First-principles data

InI, (001) film, about 12 Å thick, with Au for the outermost In | GGA-PBEsol | average nearest-neighbor distance ⟨dNN⟩: 2.901 Å | out-of-plane distance between the outermost atoms: 10.03 Å | first-neighbor distance from a substitutional site to the film's host atoms: 2.707 Å
In4P3Sb [P3m1], neutral antisite antimony on the indium sublattice (site 3 of 4), 32-atom cell, μi = μi(pure element) | MACE-MPA-0 (machine-learned potential) | ΔEf: 1.26 eV
SSe3Zr2 [Cm] | r2SCAN+D3(BJ) | formation energy from the elements: -1.65 eV per atom
HfSiO4 (hafnium silicate) [F-43m], boron replacing silicon, 1 in every 4 substituted | MACE-MPA-0 (machine-learned potential) | substitution energy: 3.60 eV
TaNb3O8 (tantalum niobium oxide) [Cmmm], (010) slab, 10.5 Å thick layer | DFT-LDA | WF: 4.18 eV
La7RuPdTe2 (lanthanum ruthenium palladium telluride) [Cm], chlorine replacing tellurium (7-fold site), 16.7% Cl-doped | r2SCAN meta-GGA | density of states N(E) averaged over approximately EF ± 0.4 eV: 0.953 states/eV per atom
NbAs2 [C2/m], (100) surface, 8.1 Å film | MACE-MPA-0 (machine-learned potential) | surface energy σ: 1.40 J/m2
altaite (lead telluride), (001) slab, 9.7 Å thick layer | r2SCAN meta-GGA | electron affinity χ: 3.60 eV [observed: PbTe (Fm-3m): electron affinity 4.6 eV]